DFT results

Task: estimate the HSE06+D3(BJ) result for a freestanding sheet of ordered NiSe<sub>0.5</sub>S<sub>1.5</sub> (P-3m1, trigonal) (2 layers).
Answer: work function φ 5.28 eV

Q: What does GGA-PBEsol give for a neutral vacant S site (next to 3 Hf) in a sheet of Hf<sub>2</sub>TiS<sub>4</sub>Se<sub>2</sub> (27-atom cell) (remark: doubtful)?
A: The work function φ is 5.16 eV.

Task: estimate the MS1 result for the (101) surface of Rh3Si (I4/mcm) (4.3 Å film).
Answer: work function φ 4.85 eV

Task: estimate the r²SCAN result for the (100) surface of MnAg3S4 (I-42m) (8.4 Å film).
Answer: work function φ 5.84 eV

Q: What does HSE give for the (110) surface of TiTa2Ru4Al (P4/mmm) (8.7 Å film)?
A: The work function φ is 4.64 eV.

Q: What does GGA-PBEsol give for the (110) surface plane of CaYS<sub>2</sub> (P4/mmm, tetragonal) (11.0 Å film) (remark: doubtful)?
A: The work function φ is 2.24 eV.

Task: estimate the GGA-PBEsol result for the (110) surface plane of NbPt<sub>2</sub> (Immm, orthorhombic) (11.4 Å film).
Answer: work function φ 4.98 eV

Task: estimate the PBEsol+SOC result for the (10-10) surface plane of PdNi<sub>5</sub> (P-62m, hexagonal) (7.5 Å film).
Answer: work function φ 4.63 eV

Task: estimate the LDA+U+SOC result for a (110) surface slab of SrLa<sub>2</sub> (about 8 Å thick, with Eu for the outermost Sr).
Answer: work function φ 2.94 eV

Task: estimate the r²SCAN result for the (001) surface of MnNi5Zn6 (Immm) (11.3 Å film).
Answer: work function φ 4.47 eV

Q: What does r²SCAN give for a (10-10) surface slab of CaPtAl (about 12 Å thick (on the ordered crystal's own axes))?
A: The work function φ is 2.58 eV.

Q: What does HSE give for a (110) surface slab of GaAlGe (about 11 Å thick (on the ordered crystal's own axes))?
A: The work function φ is 4.35 eV.